Q: What does r²SCAN molecular dynamics give for the Si recoil in GeSi (No. 216) (E_recoil = 10.9 eV, single run, T = 0 K, N = 144 atoms, CN = 4 (Ge), PKA direction [0.34 0.92 -1], 49° off the PKA→Ge bond vector, impact parameter b = 1.0 Å to Si 3.8 Å ahead)?
A: The PKA kinetic energy at t = 415.38 fs is 0.04 eV.

Q: What does r²SCAN molecular dynamics give for the O recoil in hafnium oxide (monoclinic baddeleyite structure, axes a < b < c, β = 99°, bonded to 4 Hf, 192-atom cell at 0 K, kicked along [0.99 -1 -0.94], 71° from pointing at a bonded neighbour, on a line that passes 0.1 Å from the O atom 3.6 Å ahead, one trajectory after a recoil of 14.3 eV) (remark: may be off, as a trajectory didn't conserve energy well)?
A: The PKA kinetic energy at t = 313.74 fs is 0.12 eV, the PKA kinetic energy at t = 467.49 fs is 0.07 eV and the PKA kinetic energy at t = 703.73 fs is 0.03 eV.

Q: What does r²SCAN molecular dynamics give for the N recoil in aluminum nitride (No. 186) (wurtzite-type, 192-atom supercell at 0 K, one trajectory with recoil energy 39.1 eV, recoil atom 4-fold coordinated by Al, moving toward one bonding partner ~3° off their bond axis, 3° from head-on with a bonding partner, polar angle 71° from c, Al atom 1.9 Å along the launch line and 0.1 Å off it)?
A: The PKA kinetic energy at t = 2.42 fs is 31.97 eV, the PKA kinetic energy at t = 3.41 fs is 21.37 eV, the PKA kinetic energy at t = 5.69 fs is 0.34 eV, the PKA kinetic energy at t = 7.99 fs is 5.19 eV, the PKA kinetic energy at t = 12.07 fs is 8.37 eV and the PKA kinetic energy at t = 17.24 fs is 8.43 eV.

Task: estimate the r²SCAN molecular dynamics result for the Si recoil in silicon (No. 227) (primary knock-on atom with 4 bonds to Si, given 24.8 eV of kinetic energy along [0.29 0 -1], 44° from head-on with a bonded neighbor, aimed 1.4 Å wide of the Si atom 4.3 Å ahead, one 144-atom simulation at 0 K).
Answer: PKA kinetic energy at t = 3.47 fs 23.45 eV, PKA kinetic energy at t = 5.26 fs 21.90 eV, PKA kinetic energy at t = 8.07 fs 19.17 eV, PKA kinetic energy at t = 11.07 fs 17.16 eV, PKA kinetic energy at t = 16.33 fs 16.13 eV and PKA kinetic energy at t = 25.16 fs 12.36 eV

Task: estimate the r²SCAN molecular dynamics result for a recoiling As atom in GaAs (F-43m) (bonded to 4 Ga, 144-atom cell at 0 K, kicked along [0.17 -1 0.01], 48° from pointing at a bonded neighbour, on a line that passes 1.6 Å from the Ga atom 4.4 Å ahead, one trajectory after a recoil of 15.7 eV).
Answer: PKA kinetic energy at t = 680.5 fs 0.01 eV

Q: What does r²SCAN molecular dynamics give for the C recoil in carbon (No. 227) (primary knock-on atom with 4 bonds to C, given 56.3 eV of kinetic energy along [-1 -0.48 0.9], 16° from head-on with a bonded neighbor, aimed 0.4 Å wide of the C atom 1.5 Å ahead, one 184-atom simulation at 0 K)?
A: The PKA kinetic energy at t = 24.69 fs is 1.15 eV, the PKA kinetic energy at t = 35.97 fs is 0.47 eV, the PKA kinetic energy at t = 53.67 fs is 0.85 eV, the PKA kinetic energy at t = 79.98 fs is 5.89 eV, the PKA kinetic energy at t = 121.56 fs is 0.50 eV and the PKA kinetic energy at t = 180.85 fs is 0.03 eV.

Task: estimate the r²SCAN molecular dynamics result for the N recoil in silicon nitride (β-Si₃N₄, 182-atom supercell, T = 0 K, single 56.3 eV recoil event, site not on a 3-fold axis, coordinated by 3 Si, initial velocity along [-0.03 -0.1 0.13 1], 60° from the vector to a bonded atom, Si lying 3.4 Å along and 0.3 Å off the recoil line).
Answer: PKA kinetic energy at t = 26.09 fs 5.73 eV, PKA kinetic energy at t = 38.86 fs 4.70 eV, PKA kinetic energy at t = 58.11 fs 1.47 eV, PKA kinetic energy at t = 88.94 fs 0.38 eV, PKA kinetic energy at t = 130.76 fs 0.10 eV and PKA kinetic energy at t = 195.1 fs 0.11 eV